Calculations on Os on Ti's site in rutile TiO2 [P42/mnm] (net spin 1 μB at charge -1 and 0 μB at charge -2) with HSE06 (remark: the spin is unsure; depends on the cell's size) yield a generalized coordinate change ΔQ, charge states -1/-2 of 3.23 amu^½ Å and a maximum displacement of any atom between the q = -1 and q = -2 geometries of 0.16 Å. With r2SCAN, we obtain for the W–H complex (W_Hf–H_i) in monoclinic hafnia (total spin moment of 2 μB in the +1 charge state and 1 μB in the 0 charge state, with a metastable structure in the +1 charge state) (remark: the spin is unsure) a generalized coordinate change ΔQ, charge states +1/0 of 4.52 amu^½ Å and a maximum displacement of any atom between the q = +1 and q = 0 geometries of 1.15 Å. With HISS, we obtain for Li on Ga's site next to Sc on Ga's site in wurtzite GaN [P63mc] (net spin 3 μB at charge +1 and 2 μB at charge 0) (remark: the same atoms are lower as another defect; the spin is unsure) a generalized coordinate change ΔQ, charge states +1/0 of 2.01 amu^½ Å and a maximum displacement of any atom between the q = +1 and q = 0 geometries of 0.19 Å. With DD-r²SCAN, we obtain for an Au atom occupying an Al lattice site (Au_Al) in wurtzite aluminum nitride [P63mc] (total magnetization (μB): 3 for q = +1, 2 for q = 0) a generalized coordinate change ΔQ, charge states +1/0 of 2.24 amu^½ Å and a maximum displacement of any atom between the q = +1 and q = 0 geometries of 0.14 Å.